Within CHGNet 0.3.0 (machine-learned potential), L12 Pt₃Mn [Pm-3m, cubic] (on the lattice of Pt3Zn) is found to have a longitudinal speed of sound in a polycrystal of 3.216 km/s, a transverse speed of sound in a polycrystal of 1.133 km/s and an elastic Debye temperature of 154.6 K.
Within SevenNet-0 (machine-learned potential), PtIn₄ [Im-3m, cubic] is found to have a longitudinal speed of sound in a polycrystal of 3.065 km/s, a transverse speed of sound in a polycrystal of 0.984 km/s and an elastic Debye temperature of 113.0 K.